First-principles data

crystal & symmetry & case & functional & remark & result & measured \\
\hline
LiNbO3-type zinc tin trioxide & R3c & under uniaxial strain of +2.25% in the [0001] direction & DD-r2SCANH & - & calculated smallest direct gap 3.992 eV & unstrained ZnSnO3 (R3c): band gap 3.4 eV \\
BaCdSn₂Te₄ & P2/m & lattice fixed to that of BaSrSn₂Te₄ & HISS+SOC & doubtful: the gap is so narrow that the bands may be crossed or inverted & calculated smallest direct gap 0.321 eV & - \\
Ga2Te3 & I41md & -0.75% biaxial strain in the (001) plane & r²SCAN & - & calculated smallest direct gap 1.392 eV & - \\
SiSn & P63mc & +2% biaxial strain in the (0001) plane, other dimensions held & HSE06 & - & calculated smallest direct gap 0.612 eV; energy relative to the unstrained cell 10.70 meV/atom; mean in-plane stress, positive in tension 3.023 GPa & - \\
BeZnTe₂ & Pmn2₁ & under uniaxial strain of -2.4% in the [001] direction & AM05 & - & calculated smallest direct gap 1.765 eV & - \\
AlBN₂ & Pmc2₁ & -3.6% (100) biaxial strain, out-of-plane dimension fixed & GLLB-SC & - & calculated smallest direct gap 7.250 eV & - \\
InHI & Immm & - & evGW0@PBEsol & - & calculated smallest direct gap 2.716 eV & - \\
BeZn₂CdSeTe₃ & Pm & - & r2SCAN+D3(BJ) & - & calculated smallest direct gap 1.350 eV & - \\
Tl₂HfBr₂I₄ & C2/m & - & AM05 & - & calculated smallest direct gap 2.141 eV & - \\
Sn₄SSeTe₂ & R3m & +3.6% (112̄0) biaxial strain, out-of-plane dimension fixed & optB88-vdW & doubtful: the cells may differ in a second way, such as a distortion that only some of them made, so their differences needn't come from the stated change & calculated smallest direct gap 0.567 eV & - \\
RbPCl₃F & P1 & - & HSE06 & - & calculated smallest direct gap 5.115 eV; shear modulus (Hill average) 1.60 GPa; Young's modulus (Hill average) 4.34 GPa; Poisson's ratio (Hill average) 0.358; longitudinal speed of sound in a polycrystal 1.859 km/s; transverse speed of sound in a polycrystal 0.875 km/s & - \\
BaCO₃ (barium carbonate) & R3m & (0001)-plane biaxial strain: -0.5% & HSE06 & - & calculated smallest direct gap 6.435 eV; energy relative to the unstrained cell 0.300 meV/atom; mean in-plane stress, positive in tension -0.523 GPa & - \\
Ca₂PtSe & P4/mmm & - & HSE06 & - & calculated smallest direct gap 1.567 eV & - \\
LuBS₃ & C2/m & lattice fixed to that of LaBS₃ & r²SCAN & - & calculated smallest direct gap 2.465 eV & - \\
ReO3-type calcium zirconium hexafluoride & - & - & QSGW & - & calculated smallest direct gap 13.29 eV & - \\
InAl₄P₅ & R3m & - & HSEsol & - & calculated smallest direct gap 2.811 eV; hole mass (harmonic mean over directions) 0.365 m_e & - \\
Na₂Tl₃Br₅ & C2/m & - & evGW0@r2SCAN & - & calculated smallest direct gap 4.601 eV & - \\
chalcostibite CuSbS2 & Pnma & -2.4% biaxial strain in the (001) plane & HSE06 & - & calculated smallest direct gap 1.886 eV; energy relative to the unstrained cell 7.806 meV/atom; mean in-plane stress, positive in tension -2.559 GPa & unstrained CuSbS2 (Pnma): smallest direct gap 1.6 eV (300 K, optical absorption) \\
InGa₂Al₂As₅ & I4̄m2 & - & PBEsol & - & calculated smallest direct gap 0.599 eV & - \\
CsPbBiI₆ & P312 & - & r2SCAN+D3(BJ) & - & calculated smallest direct gap 3.039 eV & - \\
BaAu₂Te₂ & I4/mmm & - & revTPSS & doubtful: the gap is so narrow that the bands may be crossed or inverted & calculated smallest direct gap 0.236 eV & - \\
Na₂LiRhH₆ & P3̄m1 & (0001)-plane biaxial strain: +0.8% & AM05 & - & calculated smallest direct gap 3.111 eV & - \\
Cs₂PdSe₂ & Immm & - & HSE06 & - & calculated smallest direct gap 2.375 eV; hole mass (harmonic mean over directions) 0.922 m_e & - \\
Rb₂AgInCl₆ double perovskite & Fm3̄m & - & HSE06 & - & calculated smallest direct gap 2.369 eV & - \\